Calculated properties

monoclinic HfO2, Y(Hf)–V(O) center, 3-coordinate O site, mean O–Hf bond length 2.08 Å, spin-only moments 1 μB (charge 0) and 0 μB (charge -1) by HSE (remark: such barriers missed their lab check, and real ones can be far lower) => classical electron capture barrier at charge 0 from the configuration coordinate diagram 0.02 eV, electron capture barrier from Marcus theory (initial charge state 0) 0.02 eV
rutile TiO2, V(Ti), net spin moment: 1 μB for charge -1, 0 μB for charge -2, metastable defect configuration for charge -2 by DD-r²SCAN (remark: one charge is never the lowest (negative U); depends on the cell's size; the host also self-traps holes; from an extrapolated curve; such barriers missed their lab check, and real ones can be far lower) => height of the crossing point above the initial-state minimum in the configuration coordinate diagram, hole capture at q = -2 0.01 eV
rutile GeO2 (P42/mnm), Pt on Ge's site, net spin 1 μB at charge +1 and 0 μB at charge 0 by HISS (remark: such barriers missed their lab check, and real ones can be far lower) => height of the crossing point above the initial-state minimum in the configuration coordinate diagram, hole capture at q = 0 0.00 eV, hole capture barrier from Marcus theory (initial charge state 0) 0.00 eV
β-Ga2O3 (C2/m), K on Ga's site, on the Ga site with 6 O neighbours at a mean 2.00 Å, net spin 1 μB at charge +1 and 0 μB at charge 0 by HISS (remark: the same atoms are lower as another defect; such barriers missed their lab check, and real ones can be far lower) => classical electron capture barrier at charge +1 from the configuration coordinate diagram 0.94 eV, electron capture barrier from Marcus theory (initial charge state +1) 0.99 eV
4H-SiC (#186), B(C)–V(Si) center, Si_h–C_k site pair, total magnetization 0 μ_B (q = +3) and 1 μ_B (q = +2) by DD-r²SCAN (remark: it has rearranged away from the named sites; the spin is unsure; may be a broken-symmetry spin state; one charge is never the lowest (negative U); such barriers missed their lab check, and real ones can be far lower) => height of the crossing point above the initial-state minimum in the configuration coordinate diagram, hole capture at q = +2 0.12 eV, hole capture barrier from Marcus theory (initial charge state +2) 0.15 eV
Si, Bi(Si)–Pt(Si) center, net spin moment: 1 μB for charge 0, 0 μB for charge -1, metastable defect configuration for charge -1 by DD-r²SCAN (remark: the spin is unsure; from an extrapolated curve; such barriers missed their lab check, and real ones can be far lower) => classical electron capture barrier at charge 0 from the configuration coordinate diagram 0.18 eV, height of the crossing point above the initial-state minimum in the configuration coordinate diagram, hole capture at q = -1 2.43 eV
alpha-quartz SiO2 (#154), Mg(Si)–V(O) center, net spin moment: 0 μB for charge 0, 1 μB for charge -1, metastable defect configuration for charge -1 by HSE (remark: one vibration describes it poorly; from an extrapolated curve; such barriers missed their lab check, and real ones can be far lower) => classical electron capture barrier at charge 0 from the configuration coordinate diagram 0.23 eV, electron capture barrier from Marcus theory (initial charge state 0) 0.06 eV
HfZrO4 (#7), N(O), 2Hf+2Zr-coordinated O site (mean 2.19 Å), net spin polarization 0 μB in the +7 charge state and 1 μB in the +6 charge state, +6 state taken in its metastable configuration by HSE (remark: it has rearranged away from the named sites; one charge is never the lowest (negative U); an unsure charge correction; a lower structure may be missing; the host also self-traps holes; such barriers missed their lab check, and real ones can be far lower) => height of the crossing point above the initial-state minimum in the configuration coordinate diagram, hole capture at q = +6 1.56 eV
wurtzite GaN (P63mc), Ca on Ga's site next to Cd on Ga's site, net spin 1 μB at charge +1 and 0 μB at charge 0 by HSE (remark: the spin is unsure; may be a broken-symmetry spin state; such barriers missed their lab check, and real ones can be far lower) => height of the crossing point above the initial-state minimum in the configuration coordinate diagram, hole capture at q = 0 0.06 eV
AlN, Sc(Al)–H(i) center, net spin moment: 0 μB for charge +1, 1 μB for charge 0, metastable defect configuration for charge +1 by HISS (remark: one charge is never the lowest (negative U); the carrier moves to other atoms on the way, and a lower barrier may exist; one vibration describes it poorly; such barriers missed their lab check, and real ones can be far lower) => classical electron capture barrier at charge +1 from the configuration coordinate diagram 0.56 eV
β-Si3N4, C(N)–V(N) center, at N sites with 3 Si neighbors (average 1.73 Å) and 3 Si neighbors (average 1.74 Å), spin moment 1 μB in the -1 charge state and 0 μB in the -2 charge state, with the -2 charge state in a metastable structure by DD-r²SCAN (remark: the pair isn't bound at some charges; such barriers missed their lab check, and real ones can be far lower) => classical electron capture barrier at charge -1 from the configuration coordinate diagram 0.65 eV, electron capture barrier from Marcus theory (initial charge state -1) 0.30 eV, hole capture barrier from Marcus theory (initial charge state -2) 2.42 eV
tetragonal SrTiO3 (#140), Au(Ti), M_tot = 0 μ_B at q = +1, M_tot = 1 μ_B at q = 0 by HSE (remark: one charge is never the lowest (negative U); the carrier changes its orbital on the way; depends on the cell's size; may include a distortion of the host itself; from an extrapolated curve; such barriers missed their lab check, and real ones can be far lower) => classical electron capture barrier at charge +1 from the configuration coordinate diagram 0.00 eV
monoclinic ZrO2 (P21/c), Sb on Zr's site, net spin 0 μB at charge +1 and 1 μB at charge 0 by HSE (remark: one charge is never the lowest (negative U); from an extrapolated curve; such barriers missed their lab check, and real ones can be far lower) => classical electron capture barrier at charge +1 from the configuration coordinate diagram 0.03 eV
bixbyite In2O3 (#206), N(O), M_tot = 1 μ_B at q = +2, M_tot = 0 μ_B at q = +1 by r²SCAN (remark: one charge is never the lowest (negative U); such barriers missed their lab check, and real ones can be far lower) => classical electron capture barrier at charge +2 from the configuration coordinate diagram 0.01 eV, electron capture barrier from Marcus theory (initial charge state +2) 0.01 eV
sapphire (Al2O3), N(O)–V(O) center, net spin moment: 1 μB for charge +2, 0 μB for charge +1, metastable defect configuration for charge +1 by DD-r²SCAN (remark: such barriers missed their lab check, and real ones can be far lower) => height of the crossing point above the initial-state minimum in the configuration coordinate diagram, hole capture at q = +1 0.41 eV, hole capture barrier from Marcus theory (initial charge state +1) 0.35 eV